First-principles data

Crystal	Space group	Theory	Remark	Result
Pd(001) on SrHfO3(001) (orthorhombic perovskite structure)	-	r2SCAN+rVV10 with HSE06 band edges	-	electron barrier 2.63 eV
bilayer with Bi2Te2Se on top of MoSe2	-	HSE06 with r2SCAN's spin-orbit shift	-	calculated lower sheet's gap 1.79 eV
bilayer with WSTe on top of BiTeBr	-	HSE06 with r2SCAN's spin-orbit shift	unreliable, as it has next to no gap	calculated lower sheet's gap 1.41 eV; calculated upper sheet's gap 1.65 eV
R-3m KLaO2 (0001) with a Fd-3m Si (110) overlayer, fit 4	-	r2SCAN+rVV10 with HSE06 band edges	-	valence offset (film less substrate) 0.336 eV; conduction offset (film less substrate) -3.68 eV
P-6m2 NbN (10-10)/F-43m AlP (110) stack	-	r2SCAN+rVV10	this method failed a lab check: work of separation	work of separation 0.686 J/m²
Fm-3m Al (110)/Pm-3m SrTl (110) stack, fit 3	-	r2SCAN+rVV10	-	work of separation 1.41 J/m²; shortest distance across 2.81 Å; contact potential 1.08 eV
Pbca ZnSb (100)/I-4 ZnIn2Se4 (001) stack	-	r2SCAN+rVV10	-	work of separation 0.685 J/m²; shortest distance across 2.41 Å; interface dipole -0.158 eV
Fd-3m HfW2 (100)/Pmc2_1 AlInN2 (010) [wurtzite (10-10)] stack	-	r2SCAN+rVV10	-	shortest distance across 1.94 Å; interface dipole 0.244 eV
Fm-3m PaAs(100) on C2/m AlNbO4(001)	-	r2SCAN+rVV10	-	shortest distance across 2.24 Å; interface dipole -0.320 eV
Pm-3m YPd3 (100)/Pnma BaH2 (100) stack	-	r2SCAN+rVV10	-	shortest distance across 1.73 Å; interface dipole 2.10 eV
rock salt-structured LiCl (110)/Sb (0001) interface	-	r2SCAN+rVV10	-	spacing 3.20 Å
P-62m CaAgAs (10-10) with a P-3m1 CaMg2Sb2 (10-11) overlayer	-	r2SCAN+rVV10 with HSE06 band edges	-	valence offset (film less substrate) -1.06 eV
BiGeTe3	P-31m, no. 162	HSE06 hybrid DFT	-	calculated band gap 0.83 eV
Im-3m Li(110) on P6/mmm LaGa2(10-12), fit 4	-	r2SCAN+rVV10	-	work of separation 1.85 J/m²; shortest distance across 2.60 Å; contact potential -0.768 eV
Pnma SnSe (100)/I4_1/amd NbBO4 (110) stack, fit 2	-	r2SCAN+rVV10	-	work of separation 0.262 J/m²; shortest distance across 2.82 Å; interface dipole -0.780 eV
P3121 Se(10-10) on I4/mmm CaO2(001)	-	r2SCAN+rVV10 with HSE06 band edges	-	valence offset (film less substrate) 1.24 eV; conduction offset (film less substrate) -2.29 eV
F-43m BN (111)A/C2/c ZnSiO3 (100) stack, fit 2	-	r2SCAN+rVV10	-	work of separation 2.32 J/m²; shortest distance across 1.48 Å; interface dipole 1.62 eV
Im-3m Ta(110) on I4/mcm TlSe(110)	-	r2SCAN+rVV10	-	shortest distance across 2.54 Å; interface dipole 1.14 eV
Pm-3m PdCu3 (110)/Cm AlGa3N4 (010) [wurtzite (11-20)] stack	-	r2SCAN+rVV10	-	shortest distance across 1.94 Å; interface dipole -0.193 eV
ScSi on Si(110)	-	r2SCAN with HSE06 band edges	-	electron barrier 0.430 eV; hole barrier 0.689 eV
P6_3/mmc Hf (0001)/P-4m2 CdZnTe2 (100) [zincblende (110)] stack	-	r2SCAN+rVV10	this method failed a lab check: work of separation	work of separation 1.95 J/m²
Im-3 IrP3 (100)/Pm-3m BaZrO3 (100) stack	-	r2SCAN+rVV10	-	work of separation 1.21 J/m²; shortest distance across 1.66 Å; interface dipole 3.94 eV
P6_3/mmc CrSb (10-10)/Fm-3m PbS (100) stack	-	r2SCAN+rVV10	this method failed a lab check: work of separation	work of separation 0.621 J/m²
ZrO2 (111) (baddeleyite type)/Nb (110) interface	-	r2SCAN+rVV10	-	spacing 1.33 Å
I4_1/a BaWO4 (001) with a R-3m Ba2NF (10-14) overlayer	-	r2SCAN+rVV10 with HSE06 band edges	-	valence offset (film less substrate) 4.24 eV; conduction offset (film less substrate) -0.137 eV
R3m InSe (0001)/P312 SrGeTeO6 (11-20) stack, fit 2	-	r2SCAN+rVV10	-	work of separation 0.268 J/m²; shortest distance across 2.86 Å; interface dipole -0.160 eV
P6_3/mmc Er (0001)/Fm-3m TiN (100) stack	-	r2SCAN+rVV10	-	work of separation 2.52 J/m²; shortest distance across 2.34 Å; contact potential 0.613 eV
R-3m PtCoO2(01-12) on I4/mmm Bi2O2Se(101)	-	r2SCAN+rVV10 with HSE06 band edges	this method failed a lab check: a barrier's change between two metals on one substrate	electron barrier 0.143 eV; hole barrier 0.805 eV
Fm-3m Pt (110)/Pm-3m Ca3PN (110) stack	-	r2SCAN+rVV10	this method failed a lab check: work of separation	work of separation 3.03 J/m²
Pm-3m HoMg (111)/Fm-3m Ir (111) stack	-	r2SCAN+rVV10	-	work of separation 4.43 J/m²; shortest distance across 2.69 Å; contact potential -2.75 eV
1T-TaSe2 contact to ZrNCl monolayer	-	r2SCAN+rVV10 with HSE06 band edges	this method failed a lab check: a barrier's change between two contacts, against spectra	electron barrier 0.421 eV; hole barrier 2.46 eV
Fm-3m BaO(100) on P4/nmm NaMgAs(101), fit 2	-	r2SCAN+rVV10	-	work of separation 0.871 J/m²; shortest distance across 1.98 Å; interface dipole -1.57 eV